DFT results

DFT (r2SCAN) run on Zr2Tc3Co (R-3m), no spin finished: theoretical density = 9.17 g/cm^3, E_coh = 6.10 eV per atom, DOS at EF = 1.349 per eV per atom